Simulation summary

Calculations on Pr4SiTe3 (I4/mmm) with r2SCAN+rVV10 yield an average volume per atom of 31.8 Å³ per atom.

Calculations on PrCa₂NaF₈ (I4/mmm) with the Bethe-Salpeter equation for an X-ray absorption spectrum (on r2SCAN's bands) yield a F K-edge XANES first-peak cross section (BSE) of 1.01 Mb.